formula	space group	case	theory	remark	result
β-pyrochlore RbOs2O6	-	-2.25% biaxial strain in the (001) plane, other dimensions held	WC	-	density of states within about 0.4 eV of the Fermi energy 0.579 states/eV per atom
Au3Ag4In5	P3m1	-	DFT (LDA)	-	density of states within about 0.4 eV of the Fermi energy 0.343 states/eV per atom
AgCu4As3S4	Pm	-0.75% biaxial strain in the (001) plane	DFT-PBE	-	density of states within about 0.4 eV of the Fermi energy 0.324 states/eV per atom; energy difference ΔE with respect to the unstrained lattice 0.644 meV atom⁻¹; direction-averaged in-plane stress σ_ip (positive for tension) -0.660 GPa
Co3NiSi8	C2/m	-1.2% uniaxial strain along [001]	DFT-PBE	-	density of states within about 0.4 eV of the Fermi energy 0.279 states/eV per atom; energy difference ΔE with respect to the unstrained lattice 1.120 meV atom⁻¹; longitudinal stress in uniaxial tension (+) or compression (−) -2.317 GPa
NbW3S3Se5	Cm	-	GFN1-xTB (tight binding)	-	density of states within about 0.4 eV of the Fermi energy 0.303 states/eV per atom
OsRh3B8	Amm2	-2.4% biaxial strain in the (001) plane	DFT-PBE	-	density of states within about 0.4 eV of the Fermi energy 0.425 states/eV per atom
Pt4SSe4Te3	Pm	-	r²SCAN+D3(BJ)	doubtful	density of states within about 0.4 eV of the Fermi energy 0.256 states/eV per atom
ZrRe2O8	P-3m1	-	PBE+D3(BJ)	-	density of states within about 0.4 eV of the Fermi energy 0.415 states/eV per atom
Ga4Al2N5Sb	P3m1	-	DFT-r2SCAN	-	density of states within about 0.4 eV of the Fermi energy 0.086 states/eV per atom
Nb5N6	P63/mcm	-2% biaxial strain in the (11-20) plane	DFT-r2SCAN	doubtful	density of states within about 0.4 eV of the Fermi energy 0.271 states/eV per atom; energy difference ΔE with respect to the unstrained lattice 17.16 meV atom⁻¹
Ti3TaSi8	Cm	-	DFT-PBEsol	-	density of states within about 0.4 eV of the Fermi energy 0.339 states/eV per atom
Ta3RuS7Se	P3m1	-	PBE+D3(BJ)	-	density of states within about 0.4 eV of the Fermi energy 0.623 states/eV per atom